DFT results

* monoclinic ordered Hf$_{0.75}$Zr$_{0.25}$Se$_{1.25}$Te$_{0.75}$ (space group Cm, No. 8): rev-vdW-DF2 formation energy per atom -1.24 eV per atom
* Co2AgCu2 (space group R3m), Li substituting for Cu (next to 6 Co and 6 Cu), 1 in 14: DFT-r2SCAN N(E) within ~0.4 eV of E$_F$ 0.543 states/eV per atom, spin polarisation in the vicinity of the Fermi level -51.86 %, total magnetization of the cell 25.88 μB, largest local spin magnetic moment μ$_{spin}$ 1.986 μB
* tetragonal ZnCo$_2$Zr (space group P4/mmm, No. 123), $\mathrm{Zr_{Zn}}^{0}$ defect, 32-atom cell, from the pure elements: DFT (LDA) (remark: doubtful: it includes the strain energy of another functional's geometry) formation enthalpy 0.01 eV
* rhombohedral HfSeH$_2$ (space group R$\bar{3}$m, No. 166): r2SCAN+D3(BJ) cell volume per atom 12.7 Å³ per atom
* rhombohedral Zn$_2$Pt$_3$Ti$_2$ (space group R$\bar{3}$m, No. 166), (0001)-oriented surface, 13.2 Å film: DFT-r2SCAN γ$_{surf}$ 0.96 J/m²
* Ca3Mg4 (space group I4/mmm): SevenNet-l3i5 (machine-learned potential) bulk modulus B 26 GPa
* triclinic Cu$_3$K$_2$Ge$_5$O$_{14}$ (space group P$\bar{1}$, No. 2): r2SCAN+rVV10 formation energy per atom -1.64 eV per atom
* monoclinic ordered CdS$_{0.4}$Se$_{0.6}$ (space group Cm, No. 8), $\mathrm{V_{S}}^{0}$ defect (site 2 of 2), 30-atom cell: DD-r2SCANH calculated largest E$_g$ near the Fermi energy 1.924 eV, calculated electronic gap between occupied and empty levels 1.924 eV
* monoclinic AlZn$_2$Ba$_2$ (space group C2/m, No. 12), (010)-oriented surface, 9.9 Å film: DFT-r2SCAN ⟨d$_{NN}$⟩ 2.817 angstrom, slab thickness between the outermost nuclei 8.339 angstrom, minimum interatomic distance 2.395 angstrom
* tetragonal Ga$_2$Ru$_2$Sc (space group P4/mbm, No. 127), (100)-oriented surface, 14.1 Å film: DFT-PBEsol γ$_{surf}$ 2.24 J/m²
* Sc2VNi9 (space group P4/mmm), Cr substituting for V, 1 in 4: HSE12 N(E) within ~0.4 eV of E$_F$ 0.221 states/eV per atom
* MgZr2Pd9 (space group P4/mmm), neutral Zr vacancy, 24-atom cell, from the pure elements: DFT-r2SCAN formation enthalpy 5.20 eV
* MnCo2Al3 (space group P4/mmm), neutral Mn-on-Co antisite, 24-atom cell, from the pure elements: DFT-PBEsol formation enthalpy 1.02 eV
* monoclinic H$_2$MnPCO$_6$ (space group C2/m, No. 12), $\mathrm{As_{P}}$ defect, 1 in 4: TM (remark: doubtful: it includes the strain energy of another functional's geometry) substitution energy 3.71 eV
* LiMn3S4F2 (space group P-3m1), P substituting for S (3-fold site), 1 in 12: r2SCAN+rVV10 (remark: doubtful: it includes the strain energy of another functional's geometry) substitution energy 1.79 eV
* tetragonal HgGeSb$_2$ (space group I$\bar{4}$2d, No. 122), $\mathrm{Si_{Ge}}$ defect, 1 in 10: BEEF-vdW substitution energy 0.25 eV
* tetragonal CuSr$_2$O$_2$ClI (space group I4mm, No. 107), $\mathrm{V_{I}}^{0}$ defect, 35-atom cell: DFT-r2SCAN mean radial displacement of the defect's first coordination shell (positive outward) -0.033 angstrom, largest displacement of a host atom 0.200 angstrom
* La2Ir3RhSi4 (space group C222), Al substituting for Si (next to 4 Ir and 1 Si), 1 in 12: DFT-r2SCAN N(E) within ~0.4 eV of E$_F$ 0.395 states/eV per atom
* tetragonal Al$_2$Se$_3$ (dialuminum triselenide) (space group I4$_1$md, No. 109), $\mathrm{Zn_{Al}}$ defect, 1 in 16: DFT-r2SCAN calculated largest E$_g$ near the Fermi energy 2.942 eV, calculated electronic gap between occupied and empty levels 0.000 eV [measured: undoped Al2Se3 (defect wurtzite, P63mc): band gap 3.1 eV (300 K)]
* monoclinic InPt$_5$ (space group C2/m, No. 12): DFT-r2SCAN unit-cell edge length a 4.886 angstrom, unit-cell edge length b 8.537 angstrom, c 4.854 angstrom, calculated density 18.96 g/cm³, ⟨d$_{NN}$⟩ 2.805 angstrom, conventional unit-cell parameter β 109.4 deg
* spinel V$_2$MgO$_4$ (space group Fd$\bar{3}$m, No. 227), $\mathrm{Ca_{V}}$ defect, 25% Ca: SCAN (remark: not the ground state) spin polarisation in the vicinity of the Fermi level 100 %, total magnetization of the cell 5 μB, largest local spin magnetic moment μ$_{spin}$ 1.561 μB
* Ba2Pd6AlSb (space group R-3m): DFT-PBEsol elastic stiffness c33 106.7 GPa, elastic stiffness c44 7.99 GPa, Hill-averaged Poisson ratio 0.415, longitudinal wave velocity of the polycrystalline aggregate 3.650 km s⁻¹, transverse wave speed c$_T$ in a polycrystalline solid 1.393 km s⁻¹, Debye temperature from elastic wave velocities 165.9 K
* tetragonal Pd$_5$Sr$_2$P$_2$ (space group P4/mmm, No. 123), $\mathrm{La_{Sr}}$ defect (16-fold site), 1 in 8: PET-OMat-S (machine-learned potential) substitution energy -1.04 eV
* tetragonal ScLiK$_2$Cl$_6$ (space group I4/m, No. 87): DFT-r2SCAN calculated E$_g$ 4.35 eV